First-principles data

According to DFT (PBEsol), Ca at the coincidence interface of Cu(111) with Ru(0001) (one solute atom per 0.72 nm², matched at 13:12 surface cells, rotated by 16.1°, Ru strained by -2.7% and -2.7%) (remark: not checked against measurements; an idealized interface, with no sites tried inside the Ru) has a segregation energy at the preferred site with respect to the substitutional position in bulk Cu (negative = exothermic) of -0.49 eV.
According to r2SCAN meta-GGA, Ge at the coincidence heterointerface formed by Ta-terminated trigonal Ta₂N(0001) and Cu(111) (Cu replaced by a solute atom 3.1 Å from the interface, coverage one solute per 0.72 nm², 13 and 9 surface cells matched, relative rotation 13.9°, Ta₂N strained -1.2% and -1.2%) (remark: not checked against measurements; an idealized interface, with no sites tried inside the Ta2N) has a segregation energy ΔE_seg from a bulk Cu substitutional site (negative if bound) of -0.10 eV.
At the r2SCAN meta-GGA level, Cr at the Cu(111)/3C-SiC(111) coincidence interface with Si-terminated SiC (Cu replaced by a solute atom 0.8 Å from the interface, coverage one solute per 0.72 nm², 13 and 9 surface cells matched, relative rotation 13.9°, SiC strained -1.4% and -1.4%) (remark: not checked against measurements; an idealized interface, with no sites tried inside the SiC) shows a segregation energy ΔE_seg from a bulk Cu substitutional site (negative if bound) of -0.22 eV.
At the r2SCAN meta-GGA level, interfacial Au in the Cu(111)/Ta-TaN(0001) coincidence interface (Ta-terminated TaN, WC structure type) (Cu replaced by a solute atom 1.1 Å from the interface, coverage one solute per 0.66 nm², 4 and 3 surface cells matched, relative rotation 30°, TaN strained -0.6% and -0.6%) (remark: not checked against measurements; an idealized interface, with no sites tried inside the TaN) shows a segregation energy ΔE_seg from a bulk Cu substitutional site (negative if bound) of 0.17 eV.
At the r2SCAN meta-GGA level, Si solute at the Σ13 (431)/[1̄11] symmetrical tilt grain boundary of fcc Cu (solute on the Cu site 1.3 Å away from the interface plane, boundary area of 0.98 nm² per solute atom) (remark: this method missed its lab check) shows a segregation energy ΔE_seg from a bulk Cu substitutional site (negative if bound) of -0.06 eV.
At the rev-vdW-DF2 level, W at the coincidence interface of Cu(111) with two sheets of graphene (one solute atom per 0.66 nm², matched at 12:13 surface cells, rotated by 16.1°, graphene strained by -1.5% and -1.5%) (remark: not checked against measurements; an idealized interface, with no sites tried inside the graphene) shows a segregation energy at the preferred site with respect to the substitutional position in bulk Cu (negative = exothermic) of 0.02 eV.
At the r2SCAN meta-GGA level, La impurity at the coincidence-matched Cu(111)/Ta(110) (bcc) heterointerface (substituted for Cu at a distance of 3.1 Å from the interface, solute areal density 1/(0.78 nm²), lattice-matched with 14:10 surface cells at a relative rotation of 10.2°, Ta lattice strained 3.1% and -2.7%) (remark: not checked against measurements; an idealized interface, with no sites tried inside the Ta) shows a segregation energy ΔE_seg from a bulk Cu substitutional site (negative if bound) of -0.72 eV.